DFT results

orthorhombic InAlSc4N6 in Cmmm, No. 65, neutral V_N center (site 2 of 4), cell size N_atoms = 24 by DFT (PBE) => mean radial displacement of the defect's first coordination shell (positive outward) 0.029 Å, largest host-atom relaxation distance 0.281 Å
orthorhombic platinum digermanide in Pnnm, No. 58, neutral Pt_Ge center, cell size N_atoms = 24 by DFT (r2SCAN) => mean radial displacement of the defect's first coordination shell (positive outward) 0.119 Å, largest host-atom relaxation distance 0.254 Å
tetragonal Mn3MgTe4 in P-4m2, No. 115, neutral Mn_Mg center, cell size N_atoms = 32 by DFT (PBEsol) => mean radial displacement of the defect's first coordination shell (positive outward) -0.092 Å, largest host-atom relaxation distance 0.095 Å
rhombohedral AlInAsSb in R3m, No. 160, neutral V_Sb center, 28-atom supercell, -1.2% in-plane biaxial strain, (0001)-oriented in the ordered crystal's frame by DFT (PBE) => mean radial displacement of the defect's first coordination shell (positive outward) -0.252 Å, largest host-atom relaxation distance 0.724 Å
monoclinic Ga4In4S3Se5 in Pm, No. 6, neutral V_In center (next to 1 Ga and 3 Se), cell size N_atoms = 32 by PBE+D3(BJ) => mean radial displacement of the defect's first coordination shell (positive outward) -0.376 Å, largest host-atom relaxation distance 1.428 Å
trigonal Ga8Se5S3 in P3m1, No. 156, neutral V_Se center (site 5 of 5), cell size N_atoms = 48 by PBE+D3(BJ) => mean radial displacement of the defect's first coordination shell (positive outward) -0.369 Å, largest host-atom relaxation distance 0.375 Å
orthorhombic MoGeSi in Pmn21, No. 31, neutral V_Ge center (10-fold site), cell size N_atoms = 24 by DFT (PBE) => mean radial displacement of the defect's first coordination shell (positive outward) -0.004 Å, largest host-atom relaxation distance 0.075 Å
monoclinic Hg3Cd2MgS6 in Cm, No. 8, neutral V_Hg center (site 1 of 2), cell size N_atoms = 36 by DFT (r2SCAN) => mean radial displacement of the defect's first coordination shell (positive outward) -0.137 Å, largest host-atom relaxation distance 0.193 Å
trigonal AlSb2BiTe5 in P3m1, No. 156, neutral Sb_Te center (site 4 of 5), cell size N_atoms = 36 by rev-vdW-DF2 => mean radial displacement of the defect's first coordination shell (positive outward) -0.060 Å, largest host-atom relaxation distance 0.089 Å
tetragonal Al2GaInN4 in P-42m, No. 111, neutral V_In center, cell size N_atoms = 64 by DFT (r2SCAN) => mean radial displacement of the defect's first coordination shell (positive outward) 0.037 Å, largest host-atom relaxation distance 0.045 Å
orthorhombic Sn3GeO8 in Cmmm, No. 65, neutral V_Sn center (site 2 of 2), cell size N_atoms = 24 by DFT (PBEsol) => mean radial displacement of the defect's first coordination shell (positive outward) 0.099 Å, largest host-atom relaxation distance 0.158 Å
trigonal B3As2Sb in P3m1, No. 156, neutral Sb_As center (site 1 of 2), cell size N_atoms = 24 by DFT (PBEsol) => mean radial displacement of the defect's first coordination shell (positive outward) 0.107 Å, largest host-atom relaxation distance 0.142 Å
hexagonal Nb2Zr3HfN6 in P-6m2, No. 187, neutral V_Zr center (site 1 of 2), cell size N_atoms = 48 by DFT (r2SCAN) => mean radial displacement of the defect's first coordination shell (positive outward) 0.067 Å, largest host-atom relaxation distance 0.073 Å
trigonal Zn3CdS4 in P3m1, No. 156, neutral V_S center (site 1 of 4), cell size N_atoms = 32 by DFT (PBEsol) => mean radial displacement of the defect's first coordination shell (positive outward) -0.193 Å, largest host-atom relaxation distance 0.653 Å
B20 cobalt monogermanide in P213, No. 198, neutral V_Co center, cell size N_atoms = 32 by DFT (PBEsol) => mean radial displacement of the defect's first coordination shell (positive outward) -0.036 Å, largest host-atom relaxation distance 0.094 Å
orthorhombic Ti3NbSi4 in Pmmm, No. 47, neutral V_Si center (site 2 of 2), cell size N_atoms = 32 by DFT (PBEsol) => mean radial displacement of the defect's first coordination shell (positive outward) -0.028 Å, largest host-atom relaxation distance 0.109 Å
monoclinic Pb5S4Se in C2/m, No. 12, neutral V_S center (site 1 of 2), cell size N_atoms = 30 by DFT (PBEsol) => mean radial displacement of the defect's first coordination shell (positive outward) -0.069 Å, largest host-atom relaxation distance 0.090 Å
CdI2-type hafnium disulfide, neutral V_S center, cell size N_atoms = 27 by PBE+D3(BJ) => mean radial displacement of the defect's first coordination shell (positive outward) 0.311 Å, largest host-atom relaxation distance 0.312 Å
trigonal Sn3Ge5Si4 in P3m1, No. 156, neutral V_Ge center (site 5 of 5), cell size N_atoms = 36 by DFT (r2SCAN) => mean radial displacement of the defect's first coordination shell (positive outward) -0.503 Å, largest host-atom relaxation distance 0.552 Å
monoclinic Ta3Al3N8 in Pm, No. 6, neutral V_N center (site 8 of 8), cell size N_atoms = 42 by DFT (PBEsol) => mean radial displacement of the defect's first coordination shell (positive outward) 0.023 Å, largest host-atom relaxation distance 0.254 Å
tetragonal TaWO4 in P-421m, No. 113, neutral V_Ta center, cell size N_atoms = 24 by DFT (r2SCAN) => mean radial displacement of the defect's first coordination shell (positive outward) 0.108 Å, largest host-atom relaxation distance 0.396 Å
tetragonal CSi7 in P-4m2, No. 115, neutral V_Si center (site 2 of 4), cell size N_atoms = 32 by DFT (r2SCAN) => mean radial displacement of the defect's first coordination shell (positive outward) -0.102 Å, largest host-atom relaxation distance 0.102 Å
orthorhombic HfTi2CN2 in Imm2, No. 44, neutral V_N center (site 2 of 2), cell size N_atoms = 30 by DFT (PBEsol) => mean radial displacement of the defect's first coordination shell (positive outward) 0.076 Å, largest host-atom relaxation distance 0.101 Å
monoclinic AlGa3O6 in Cm, No. 8, neutral V_Ga center (site 1 of 3), cell size N_atoms = 30 by DFT (PBE) => mean radial displacement of the defect's first coordination shell (positive outward) 0.175 Å, largest host-atom relaxation distance 0.342 Å
rhombohedral Ge13Si in R3m, No. 160, neutral V_Ge center (site 2 of 13), cell size N_atoms = 42 by DFT (r2SCAN) => mean radial displacement of the defect's first coordination shell (positive outward) -0.336 Å, largest host-atom relaxation distance 0.367 Å
rhombohedral Mg2GeSiO6 in R3, No. 146, neutral V_O center (site 2 of 2), cell size N_atoms = 40 by DFT (PBE) => mean radial displacement of the defect's first coordination shell (positive outward) -0.004 Å, largest host-atom relaxation distance 0.415 Å
hexagonal SnGaNi6 in P-6m2, No. 187, neutral V_Ni center (site 1 of 2), cell size N_atoms = 24 by DFT (PBE) => mean radial displacement of the defect's first coordination shell (positive outward) -0.016 Å, largest host-atom relaxation distance 0.101 Å
L12 AuCu3, neutral V_Au center, cell size N_atoms = 32 by DFT (r2SCAN) => mean radial displacement of the defect's first coordination shell (positive outward) -0.075 Å, largest host-atom relaxation distance 0.075 Å
layered hexagonal aluminum nitride, neutral V_N center, cell size N_atoms = 48 by DFT (PBE) => mean radial displacement of the defect's first coordination shell (positive outward) -0.007 Å, largest host-atom relaxation distance 0.123 Å
rhombohedral perovskite lanthanum aluminate, neutral V_La center, cell size N_atoms = 40 by DFT (PBE) => mean radial displacement of the defect's first coordination shell (positive outward) 0.090 Å, largest host-atom relaxation distance 0.253 Å
trigonal Zr2HfS6 in P-3m1, No. 164, neutral V_S center (next to 1 Hf, 3 S and 3 Zr), cell size N_atoms = 36 by DFT (PBEsol) => mean radial displacement of the defect's first coordination shell (positive outward) -0.176 Å, largest host-atom relaxation distance 0.664 Å
orthorhombic MoTi3Si8 in Imm2, No. 44, neutral V_Si center (next to 2 Mo, 4 Si and 2 Ti), cell size N_atoms = 36 by DFT (PBE) => mean radial displacement of the defect's first coordination shell (positive outward) -0.021 Å, largest host-atom relaxation distance 0.167 Å